DFT results

tetragonal iridium dioxide (IrO<sub>2</sub>) in P4<sub>2</sub>/mnm, no. 136, calcium-for-iridium substitution, rich limits from the elemental reference phases or the onset of spontaneous vacancy formation, neglecting secondary compound phases by RPBE on r2SCAN geometries (remark: not checked against measurements) => solution energy (Ir-rich, Ca from bulk Ca) -3.64 eV, solution energy (O-rich, Ca from bulk Ca) -5.47 eV
RuSi in Pm-3m, Nb on Ru's site by RPBE on r2SCAN geometries (remark: not checked against measurements; may not be converged with the cell's size) => solution energy (against bulk Nb and bulk Ru) 1.31 eV